Relaxed structures from a DFT study of Au on Ta's site in TaC (Fm-3m)

They can include metastable forms and reference structures, such as a clean host or a free molecule. Learned potentials proposed many of the starting structures, and made any amorphous part.

A periodic cell (AuC64Ta63), relaxed in PBEsol:
128
Lattice="0 8.8778 8.8778 8.8778 0 8.8778 8.8778 8.8778 0" pbc="T T T"
C 2.212 2.214 2.213
Ta 4.432 2.218 2.22
Ta 2.219 4.436 2.22
C 4.437 4.438 2.217
C 6.656 6.655 2.218
Ta 8.875 11.096 2.226
C 8.872 8.853 2.325
Ta 2.219 2.218 4.434
C 4.437 2.215 4.438
Ta 6.655 2.217 4.441
C 2.216 4.438 4.438
Ta 4.437 4.437 4.438
C 6.657 4.437 4.438
Ta 8.875 4.449 4.437
C 4.436 6.658 4.438
Ta 6.659 6.657 4.438
C 8.875 6.658 4.437
Ta 11.091 6.657 4.437
Ta 4.437 8.876 4.44
C 6.657 8.876 4.435
C 11.094 8.877 4.435
Ta 13.316 8.876 4.441
C 8.875 11.098 4.437
Ta 8.874 8.866 4.503
Ta 4.44 2.217 6.656
C 6.66 2.214 6.661
C 4.436 4.437 6.658
Ta 6.656 4.436 6.657
C 8.875 4.438 6.655
C 2.217 6.654 6.657
Ta 4.437 6.657 6.66
C 6.655 6.658 6.656
Ta 8.876 6.665 6.658
C 11.096 6.658 6.656
Ta 13.312 6.657 6.659
C 4.434 8.876 6.659
Ta 6.656 8.881 6.658
C 8.876 8.881 6.68
Ta 11.096 8.881 6.659
C 13.316 8.876 6.659
C 6.654 11.096 6.656
Ta 8.876 11.098 6.659
C 11.097 11.097 6.656
Ta 6.657 13.31 6.658
C 8.875 13.315 6.661
Ta 11.093 13.31 6.658
Ta 8.875 15.547 6.679
Au 8.912 0.283 8.939
C 8.872 2.396 8.871
C 6.653 4.438 8.877
C 11.098 4.439 8.877
Ta 4.434 4.45 8.876
Ta 8.874 4.523 8.874
Ta 13.321 4.452 8.876
C 4.435 6.658 8.877
Ta 6.657 6.665 8.877
C 8.876 6.685 8.877
Ta 11.095 6.664 8.877
C 13.315 6.659 8.876
C 2.318 8.854 8.872
Ta 4.5 8.866 8.874
C 6.679 8.881 8.877
Ta 8.874 8.87 8.875
C 11.072 8.881 8.877
Ta 13.254 8.865 8.874
C 15.445 8.855 8.872
Ta 2.224 11.094 8.876
C 4.435 11.097 8.877
Ta 6.657 11.098 8.878
C 8.876 11.071 8.877
Ta 11.094 11.098 8.878
C 13.316 11.096 8.877
Ta 15.532 11.085 8.876
C 6.66 13.315 8.876
Ta 8.874 13.261 8.874
C 11.092 13.314 8.876
Ta 6.677 15.546 8.876
C 8.874 15.465 8.873
Ta 11.072 15.542 8.876
C 8.876 4.439 11.1
Ta 4.436 6.657 11.093
C 6.654 6.658 11.097
Ta 8.876 6.664 11.097
C 11.096 6.658 11.098
Ta 13.314 6.657 11.094
C 4.434 8.877 11.095
Ta 6.656 8.881 11.097
C 8.876 8.881 11.073
Ta 11.095 8.881 11.097
C 13.316 8.876 11.095
Ta 15.544 8.873 11.082
C 6.655 11.096 11.098
Ta 8.876 11.098 11.095
C 11.096 11.097 11.098
Ta 13.318 11.095 11.097
C 15.538 11.092 11.091
Ta 6.657 13.31 11.095
C 8.875 13.314 11.093
Ta 11.094 13.311 11.095
C 13.314 13.315 11.095
Ta 15.532 13.314 11.097
Ta 8.875 15.542 11.073
C 11.094 15.533 11.095
Ta 11.084 17.751 11.084
Ta 8.875 4.452 13.324
Ta 6.658 6.657 13.313
C 8.875 6.66 13.317
Ta 11.092 6.657 13.314
C 6.658 8.876 13.317
Ta 8.874 8.866 13.256
C 11.093 8.876 13.317
C 8.875 11.096 13.318
Ta 11.095 11.094 13.318
C 13.314 11.093 13.316
Ta 15.532 11.095 13.312
C 11.093 13.315 13.315
Ta 13.314 13.315 13.316
C 15.534 13.315 13.316
C 13.314 15.536 13.315
C 8.872 8.855 15.449
Ta 11.079 8.873 15.547
Ta 8.875 11.082 15.536
C 11.09 11.092 15.539
Ta 13.31 11.095 15.533
Ta 11.094 13.314 15.534
C 13.314 13.315 15.536
C 15.532 15.532 15.534
Ta 15.549 17.751 15.549
